Computed values

[DFT (r2SCAN)] Al1 As4 Ga1 In2 [P3m1]: mass density = 5.075 g/cm³, average nearest-neighbour interatomic distance = 2.519 Å, lattice parameter a = 4.152 Å, lattice parameter c = 13.72 Å, average As-site bond length (4 nearest neighbors) = 2.554 Å
[DFT (r2SCAN)] F3 K2 Rb1 [Immm]: average high-frequency dielectric constant = 1.941, static refractive index n(0) averaged over directions = 1.393
[r²SCAN+rVV10] 3R-MoTe2 [R3m], (0001) plane strained biaxially by +1.5%: strain component in the direction normal to (0001) = -1.121 %
[DFT (r2SCAN)] Al4 As1 N2 Sb1 [Pmm2]: formation energy = -0.54 eV atom⁻¹